Relaxed structures from a DFT study of Pd at the coincidence interface of Ru(0001) with β-Si3N4(0001)

They can include metastable forms and reference structures, such as a clean host or a free molecule. Learned potentials proposed many of the starting structures, and made any amorphous part.

A slab (N96PdRu150Si72), relaxed in r2SCAN with the first 67 atoms held:
319
Lattice="13.5215 0 0 -6.7608 11.71 0 0 0 35.77" pbc="T T F"
N 11.282 1.07 15.294
N 2.063 1.39 15.295
N 6.953 1.432 15.294
N 4.525 4.998 15.295
N 0.169 5.326 15.295
N 8.827 5.316 15.28
N -2.257 8.893 15.28
N 2.044 9.211 15.294
N 6.948 9.215 15.28
Si 5.221 1.648 15.429
Si -1.186 2.462 15.429
Si 9.543 3.704 15.356
Si -1.563 5.524 15.421
Si 5.563 6.399 15.421
Si 2.723 7.604 15.429
Si 5.194 9.401 15.356
Si -1.219 10.318 15.356
Si -4.003 11.5 15.421
N 4.496 0.027 15.486
N -2.228 3.9 15.486
N 4.488 7.787 15.486
N 9.013 0.001 16.692
Si 10.805 0.17 16.692
Si 7.971 1.469 16.692
N 8.974 2.833 16.679
N 2.252 3.904 16.69
Si 8.375 6.158 16.708
N -4.508 7.808 16.66
Si -2.761 8.08 16.708
Si 7.904 9.185 16.708
Si 1.502 10.075 16.692
N -0.181 10.261 16.679
N 4.724 10.329 16.679
Si 1.597 2.174 16.758
N -0.166 2.264 16.848
N 4.882 2.631 16.848
Si 4.079 4.202 16.758
Si 1.082 5.337 16.758
N 2.041 6.818 16.848
N -2.109 6.414 16.856
N 6.606 6.427 16.856
N -4.501 10.583 16.856
Ru -3.128 5.488 18.645
Ru 6.313 7.772 18.645
Ru -3.189 10.163 18.645
Ru 2.24 0.791 18.666
Ru -0.457 0.888 18.69
Ru 6.22 3.066 18.69
Ru 9.002 3.11 18.708
Ru 4.955 5.45 18.666
Ru 7.588 5.405 18.734
Ru -0.438 5.472 18.666
Ru -1.716 7.775 18.734
Ru 0.995 7.76 18.69
Ru -0.434 10.147 18.708
Ru -5.877 10.243 18.734
Ru 4.95 10.166 18.708
Ru 4.944 0.763 18.763
Ru 3.578 3.05 18.85
Ru -1.814 3.144 18.763
Ru 0.849 3.183 18.85
Ru 2.329 5.48 18.85
Ru -4.508 7.808 18.815
Ru 3.627 7.806 18.763
Ru 7.614 0.785 18.866
Ru 10.392 0.82 18.866
Ru 2.272 10.108 18.866
Pd -6.577 11.43 6.26
N 11.271 3.868 6.504
N 4.561 7.89 6.487
N -2.394 11.695 6.497
N 11.449 0.955 6.697
N 1.81 1.338 6.72
N 6.884 1.367 6.724
N 4.49 5.031 6.726
N 0.211 5.301 6.685
N 8.819 5.334 6.694
N -2.276 8.847 6.685
N 2.057 9.251 6.678
N 7.044 9.284 6.739
Si 5.407 9.446 6.81
Si -4.187 11.587 6.814
Si 9.57 3.941 6.933
Si -1.368 5.334 6.941
Si 5.324 6.385 6.948
Si 2.858 7.887 6.932
Si -1.513 10.236 6.927
Si 5.292 1.398 6.953
Si 12.121 2.405 6.959
N 9.017 0.013 8.039
Si 7.943 1.411 8.035
Si 3.998 4.108 8.05
Si 1.223 5.338 8.032
Si -2.747 7.981 8.044
Si 1.524 10.108 8.02
Si 10.776 0.169 8.064
Si 1.511 2.3 8.084
N 4.642 2.436 8.148
N 9.063 2.828 8.121
N 2.249 3.9 8.054
Si 8.301 6.192 8.051
N -2.061 6.327 8.144
N 2.308 6.769 8.124
N -4.493 7.783 8.092
Si 8.025 9.211 8.128
N -0.263 10.332 8.113
N -0.248 2.572 8.197
N 6.535 6.458 8.152
N 4.689 10.244 8.168
N -4.425 10.609 8.226
N 1.967 9.24 9.549
N 4.522 0.007 9.563
N 11.286 1.016 9.568
N 1.985 1.428 9.577
N 7 1.486 9.564
Si 5.24 1.63 9.617
Si -1.234 2.467 9.646
Si 9.483 3.728 9.603
N 11.254 3.91 9.561
N 4.537 4.904 9.572
N 8.726 5.318 9.562
N 0.25 5.388 9.561
Si -1.509 5.526 9.618
Si 5.538 6.357 9.618
Si 2.721 7.642 9.607
N 4.496 7.797 9.551
N -2.213 8.799 9.56
N 7 9.254 9.587
Si 5.242 9.411 9.6
Si -1.216 10.257 9.598
Si -4.007 11.542 9.625
N 9.011 0 11.006
Si 10.767 0.181 11.004
Si 7.972 1.428 11
Si 1.537 2.293 11.016
N 4.736 2.476 11.049
N 9.01 2.863 11.025
N 2.252 3.907 11.015
Si 4.008 4.089 11.011
Si 1.216 5.336 11.005
Si 8.291 6.196 10.998
N -2.022 6.373 11.044
N 6.53 6.37 11.046
N 2.245 6.776 11.039
N -4.505 7.806 11.008
Si -2.75 7.989 10.997
Si 7.982 9.238 11.017
Si 1.532 10.097 10.995
N -0.228 10.277 11.022
N 4.737 10.276 11.024
N -0.229 2.472 11.059
N -4.506 10.678 11.058
N 11.288 1.029 12.449
N 6.984 1.456 12.447
N 8.77 5.325 12.439
N -2.236 8.838 12.439
N 2.007 9.227 12.443
N 6.986 9.259 12.45
N 4.504 0.004 12.5
N 2.011 1.424 12.461
Si 5.223 1.619 12.499
Si -1.213 2.473 12.508
Si 9.512 3.718 12.466
N -2.252 3.904 12.498
N 4.522 4.937 12.457
N 0.225 5.356 12.453
Si -1.535 5.519 12.495
Si 5.545 6.377 12.495
Si 2.746 7.62 12.493
N 4.506 7.804 12.495
Si 5.223 9.42 12.466
Si -1.216 10.285 12.463
Si -4.012 11.527 12.502
N 9.013 0 13.913
Si 10.775 0.18 13.882
Si 7.975 1.436 13.88
Si 1.539 2.289 13.896
N -0.218 2.464 13.946
N 4.736 2.486 13.942
N 9.019 2.867 13.893
N 2.252 3.906 13.921
Si 4.011 4.095 13.894
Si 1.209 5.334 13.892
Si 8.296 6.196 13.872
N -2.03 6.38 13.938
N 6.539 6.375 13.939
N 2.24 6.767 13.939
N -4.507 7.808 13.896
Si -2.752 7.993 13.871
Si 7.977 9.235 13.877
Si 1.528 10.092 13.878
N -0.232 10.282 13.892
N 4.731 10.272 13.894
N -4.51 10.667 13.944
Ru 0.914 1.538 20.807
Ru 3.59 1.502 20.829
Ru 6.286 1.565 20.815
Ru 11.734 1.575 20.816
Ru -0.495 3.942 20.829
Ru 4.968 3.925 20.808
Ru 7.649 3.887 20.795
Ru 10.34 3.919 20.769
Ru 0.873 6.242 20.806
Ru 9.008 6.202 20.791
Ru 3.661 6.261 20.828
Ru -3.117 8.603 20.791
Ru -0.434 8.584 20.795
Ru 2.259 8.562 20.817
Ru 4.985 8.6 20.769
Ru 7.627 8.61 20.791
Ru -1.807 10.896 20.767
Ru 6.304 10.945 20.794
Ru 8.99 1.58 20.888
Ru 2.252 3.901 20.854
Ru -1.828 6.235 20.871
Ru 6.312 6.271 20.871
Ru -4.489 10.912 20.87
Ru 0.894 10.898 20.888
Ru 3.634 10.936 20.889
Ru 2.248 0.773 22.945
Ru 0.883 3.118 22.949
Ru 3.617 3.111 22.948
Ru -0.456 5.471 22.944
Ru 2.256 5.482 22.948
Ru 4.964 5.465 22.944
Ru 7.664 5.461 22.939
Ru 10.348 5.46 22.947
Ru -1.802 7.811 22.94
Ru 6.311 7.824 22.947
Ru -3.144 10.14 22.947
Ru 7.656 10.149 22.94
Ru 4.962 0.764 22.965
Ru 7.645 0.776 22.958
Ru 10.369 0.796 22.958
Ru 13.065 0.784 22.954
Ru 6.306 3.118 22.953
Ru 9.012 3.144 22.954
Ru 11.701 3.128 22.964
Ru 0.906 7.809 22.953
Ru 3.616 7.819 22.965
Ru 9.013 7.807 22.959
Ru -0.471 10.138 22.954
Ru 2.265 10.14 22.957
Ru 4.976 10.14 22.955
Ru 0.903 1.561 25.111
Ru 3.601 1.559 25.109
Ru 6.306 1.562 25.115
Ru 9.011 1.56 25.114
Ru 11.722 1.56 25.116
Ru -0.451 3.903 25.109
Ru 2.252 3.901 25.088
Ru 4.954 3.903 25.111
Ru 7.659 3.904 25.107
Ru 10.361 3.905 25.112
Ru -1.807 6.243 25.115
Ru 0.899 6.24 25.111
Ru 3.606 6.24 25.11
Ru 6.31 6.246 25.114
Ru 9.01 6.242 25.103
Ru -3.155 8.584 25.102
Ru -0.453 8.583 25.107
Ru 2.251 8.579 25.114
Ru 4.961 8.587 25.113
Ru 7.661 8.587 25.102
Ru -4.507 10.924 25.116
Ru -1.806 10.922 25.113
Ru 0.901 10.925 25.115
Ru 3.605 10.928 25.116
Ru 6.312 10.928 25.109
Ru -0.449 0.777 27.248
Ru 2.252 0.778 27.237
Ru 4.955 0.776 27.25
Ru 7.661 0.777 27.24
Ru 10.365 0.777 27.241
Ru 0.9 3.12 27.241
Ru 3.604 3.118 27.241
Ru 6.307 3.121 27.248
Ru 9.011 3.121 27.241
Ru -0.453 5.46 27.237
Ru 2.253 5.461 27.24
Ru 4.956 5.461 27.236
Ru 7.662 5.463 27.239
Ru 10.362 5.463 27.242
Ru -1.807 7.804 27.24
Ru 0.898 7.801 27.249
Ru 6.311 7.804 27.242
Ru -3.157 10.142 27.242
Ru -0.452 10.142 27.241
Ru 2.252 10.144 27.242
Ru 4.958 10.146 27.241
Ru 7.661 10.142 27.24
Ru 11.717 3.121 27.251
Ru 3.606 7.802 27.251
Ru 9.013 7.803 27.253
Ru 0.899 1.561 29.289
Ru 3.605 1.556 29.288
Ru 6.309 1.559 29.288
Ru 9.012 1.557 29.288
Ru 11.719 1.556 29.288
Ru -0.453 3.898 29.288
Ru 2.253 3.899 29.281
Ru 4.953 3.897 29.288
Ru 7.662 3.9 29.287
Ru 10.363 3.901 29.288
Ru -1.804 6.241 29.293
Ru 0.903 6.24 29.288
Ru 3.604 6.242 29.288
Ru 6.307 6.241 29.293
Ru 9.012 6.241 29.29
Ru -3.156 8.583 29.29
Ru -0.454 8.584 29.288
Ru 2.25 8.581 29.288
Ru 4.96 8.584 29.288
Ru 7.66 8.583 29.29
Ru -4.509 10.927 29.294
Ru -1.806 10.922 29.288
Ru 0.901 10.926 29.288
Ru 3.603 10.926 29.289
Ru 6.31 10.923 29.287
